Compound  Symmetry  Case  Method  Remark  Result
TiMn2Pt  P4/mmm  Zr_Ti, substitution level 1/8  PBEsol  -  density of states within about 0.4 eV of the Fermi level 1.137 states/eV per atom; net spin moment of the cell 0.000 μB; largest spin moment on one atom 2.572 μB
Ge5SSe3Te  R3m  -  PBEsol  -  calculated band gap 0.27 eV
HfSnS3Te  P3m1  P_S (site 1 of 3), substitution level 1/12  r2SCAN+D3(BJ)  -  density of states within about 0.4 eV of the Fermi level 0.255 states/eV per atom
YHBrI  -  two-dimensional crystal  LDA  doubtful  electron affinity 2.96 eV